LiSi2P3 [#44], shear strain of +0.75% between the [001] and [100] directions; SevenNet-l3i5 (machine-learned potential) (remark: without LO-TO splitting); top zone-centre optical mode: 490 cm⁻¹
Rb4KH5 [R-3m]; r2SCAN (remark: doubtful); hole effective mass (harmonic mean over directions): 1.024 m0